Computed values

crystal, symmetry, case, method, remark, result
MoN, P63/mmc, +0.75% uniaxial strain along [0001], PET-MAD-S 1.6 (machine-learned potential), -, strain energy 0.727 meV per atom; tension-positive uniaxial stress 3.282 GPa
La3YSe4, Pm-3m, -, PET-OMAD-S (machine-learned potential), -, K_0 64 GPa
NaYO2, P63/mmc, "+2% uniaxial strain along [11-20], other dimensions held", BLYP, -, strain energy 3.405 meV per atom; tension-positive uniaxial stress 3.862 GPa
GeIBr2, "C2/m, no. 12", -, optB88-vdW, without LO-TO splitting, highest Γ-point phonon frequency 290 1/cm